Calculations on SrB₂PtO₆ (No. 148) (under biaxial strain of -2.4% in the (0001) plane) with mBJ yield a conduction-band effective mass of 2.10 m₀.
Calculations on PbFCl-type lanthanum fluorosulfide (under biaxial strain of +0.5% in the (001) plane) with mBJ yield a conduction-band effective mass of 0.88 m₀.
Calculations on CdAuF₅ (No. 2) (under biaxial strain of -2.25% in the (001) plane) with HSE06 yield a conduction-band effective mass of 2.02 m₀.
Calculations on HgZn₃SSe₃ (No. 8) ((001) biaxial strain, ε_∥ = +2.4%, ε_⊥ = 0) with r2SCAN yield a conduction-band effective mass of 0.09 m₀.